{"formula": "BiCo₄In", "sg": "#187", "case": "at 12 GPa", "xc": "vdW-DF-cx", "mean density of states in a window of roughly ±0.2 eV centred on EF [states/eV per atom]": 1.408, "DOS spin polarization near EF [%]": -50.07, "largest single-site spin moment (m_max) [μB]": 0.850}
{"formula": "Cd2OTe", "sg": "P3m1", "case": "at 1 GPa", "xc": "DFT (LDA)", "mean density of states in a window of roughly ±0.2 eV centred on EF [states/eV per atom]": 0.262}